{"formula": "Cl substituting for Si at the (110) twin boundary in MnP-type NiSi", "case": "1.47 solute atoms per nm²", "xc": "RPBE", "remark": "not checked against measurements", "ΔE_seg, most stable site, referenced to the like site in bulk NiSi (negative for binding) [eV]": -0.42}